Calculations on fluorite-type NiSi2 (+6.75% shear, axes [110] and [001]) with DFT (LDA) yield a lowest Γ-point phonon frequency excluding acoustic modes (imaginary reported as negative) of 284.5 1/cm.

With DFT-PBEsol, we obtain for Rb3VO4 (rubidium vanadium oxide) in P-43m (remark: without LO-TO splitting) a highest-frequency Γ mode without LO–TO splitting of 804 1/cm.

With DFT-r2SCAN, we obtain for Ta4WMoRu2 intermetallic in Amm2 a cell parameter a of 3.183 Å, a unit-cell parameter b of 6.382 Å, a cell parameter along the c axis of 12.74 Å, a mass per unit volume of 15.46 g/cm3 and a mean nearest-neighbour distance of 2.752 Å.

With DFT-r2SCAN, we obtain for rock-salt VC in Fm-3m (+3.38% shear, axes [110] and [001]) a DOS within ~0.2 eV of E_F of 0.543 states/eV per atom, a ⟨v_F⟩ of 4.841 10⁵ m/s, a ΔE vs. the undeformed cell of 6.655 meV/atom and a shear stress of 7.110 GPa.

Calculations on Al2Sn4O11 (aluminum tin oxide) in P-1 with rVV10 yield an average volume per atom of 13 Å³ per atom.

With r2SCAN+SOC, we obtain for BaMg4Ge2Si in P4/mmm a DOS within ~0.2 eV of E_F of 0.120 states/eV per atom.

With PET-OMat-S+D3(BJ) (machine-learned potential), we obtain for Cs2O8IBr in I-4m2 ((001) biaxial strain, ε_∥ = +1.5%, ε_⊥ = 0) a ΔE vs. the undeformed cell of 1.113 meV/atom and an average in-plane stress (tensile positive) of 0.521 GPa.

Calculations on Sb2Ge2O7 in C2/m (at 12 GPa) with DFT-r2SCAN yield a static dielectric constant κ of 35.